Si at the Sb position (site 3 of 3) in ordered InAs0.5Sb0.5 (space group Pm) (1 in 6) was studied in LDA (remark: doubtful: it includes the strain energy of another functional's geometry), where its substitution energy equals 1.03 eV.
Ca at the Li position in trigonal LiNbO3 (1 in 8) was studied in MACE-MPA-0 (machine-learned potential), where its substitution energy equals -2.40 eV.
In at the Tl position in Y3Tl (space group R-3m) (under +0.75% of biaxial strain in the (111) plane, 1 in 9) was studied in PBEsol, where its substitution energy equals -0.27 eV.
Within r²SCAN, Fe at the vanadium position (site 1 of 2) in V5MoSi2 (space group P-4m2) (1 in 20) is found to have a substitution energy of 0.42 eV.
Lu substituting for Y (next to 3 As, 2 Bi and 1 Se) in Y4BiAs2Se (space group P2/m) (1 in 16) was studied in PET-OMat-S (machine-learned potential), where its substitution energy equals 0.28 eV.
Within SevenNet-l3i5 (machine-learned potential), Al at the Fe position in MnFe (space group P-6m2) (1 in 18) is found to have a substitution energy of -0.59 eV.
Within r2SCAN+rVV10, Cu at the Ni position (site 1 of 2) in Ni4ZnO8 (space group R-3m) (1 in 8) (remark: not the ground state; doubtful) is found to have a substitution energy of 1.35 eV.
Cu at the Ag position (site 2 of 4) in AgAl (space group Fmm2) (1 in 12) was studied in r²SCAN, where its substitution energy equals -0.13 eV.
Within LDA, Te at the B position in V3B2 (space group P4/mbm) (1 in 12) (remark: doubtful: it includes the strain energy of another functional's geometry) is found to have a substitution energy of 6.00 eV.
Within optB88-vdW, Ni at the As position in BaSbAs (space group P3m1) (1 in 9) (remark: doubtful: it includes the strain energy of another functional's geometry) is found to have a substitution energy of 0.67 eV.
Within PET-OMAD-S (machine-learned potential), P at the Ge position in Ca2GaGeAs (space group P21/m) (1 in 6) is found to have a substitution energy of -0.64 eV.
Within LDA, Pb at the Sr position in distorted perovskite SrHfS3 (1 in 8) (remark: doubtful: it includes the strain energy of another functional's geometry) is found to have a substitution energy of 3.72 eV.
Within PET-MAD-S 1.6 (machine-learned potential), S at the Se position in LaPd4Se2 (space group P42/mnm) (1 in 8) is found to have a substitution energy of -0.06 eV.
Within r2SCAN+rVV10+SOC, Li at the Cu position (site 1 of 2) in NiCu6Zn (space group P4/mmm) (1 in 24) (remark: doubtful: it includes the strain energy of another functional's geometry) is found to have a substitution energy of 0.03 eV.
Ta at the Nb position (site 3 of 3) in Nb3WV2C6 (space group Pm) (1 in 6) was studied in rMS-RPBEl (remark: doubtful: it includes the strain energy of another functional's geometry), where its substitution energy equals -0.02 eV.
W at the Mo position in MoP (space group P3m1) (1 in 18) was studied in HSE06, where its substitution energy equals 0.56 eV.
Within PBEsol, Zn at the Co position (4-fold site) in YCo2P2 (space group P4/nmm) (1 in 16) is found to have a substitution energy of 1.14 eV.
Within r²SCAN, Cd substituting for Cu (site 2 of 4) in Cu3In2GaSe6 (space group C2) (1 in 6) is found to have a substitution energy of 0.41 eV.
In at the Sb position in PtSbSe (space group P213) (1 in 16) was studied in PBEsol (remark: doubtful), where its substitution energy equals -0.33 eV.
Si at the Bi position in tetradymite (Bi2Te2S) (1 in 14) was studied in r2SCAN+D3(BJ), where its substitution energy equals 1.50 eV.
Within PBEsol, Cr at the Fe position in Mn3FeP2 (space group Pm) (1 in 4) (remark: doubtful: it relaxed to a cell whose proportions differ from the given one's by over 8%) is found to have a substitution energy of 0.66 eV.
Within r²SCAN, Nb at the vanadium position (next to 4 Ti and 4 V) in TiV2Ir (space group F-43m) (1 in 16) is found to have a substitution energy of 0.24 eV.
As at the N position in NH4At (space group P-43m) (1 in 8) was studied in HSE06, where its substitution energy equals 2.99 eV.
Rh at the Ni position in Cu3Au-type PtNi3 (1 in 24) was studied in PBEsol, where its substitution energy equals 0.24 eV.
Within PBEsol, Ga at the Al position (site 1 of 3) in MgAl6HfN8 (space group C2/m) (1 in 12) is found to have a substitution energy of 2.54 eV.
Ge substituting for In in a sheet of InS (1 in 18) was studied in HSE06 (remark: doubtful: it includes the strain energy of another functional's geometry), where its substitution energy equals 1.88 eV.
Within LDA, Cd at the Pd position (next to 4 Ag and 8 Pd) in Pd3Ag (space group Cmmm) (1 in 27) (remark: doubtful: it includes the strain energy of another functional's geometry) is found to have a substitution energy of -1.11 eV.
In at the Sn position (site 1 of 2) in YRu4Sn6 (space group I-42m) (1 in 18) was studied in HSE06, where its substitution energy equals 0.97 eV.
Ag at the Zn position in orthorhombic ZnGeN2 (space group Pna21) (1 in 8) was studied in r2SCAN+D3(BJ)-ATM (remark: doubtful: it includes the strain energy of another functional's geometry), where its substitution energy equals 3.84 eV.
Within HSE06, P at the Se position (site 3 of 5) in Ti3Se5 (space group P-1) (1 in 20) is found to have a substitution energy of 0.82 eV.
Within BEEF-vdW, Pb at the Na position in Na2CdBr4 (space group Cmmm) (1 in 8) (remark: doubtful: it includes the strain energy of another functional's geometry) is found to have a substitution energy of 3.05 eV.
Within MACE-MPA-0 (machine-learned potential), Nb at the Sc position in ScAg2Sb (space group P4/mmm) (1 in 8) is found to have a substitution energy of 1.82 eV.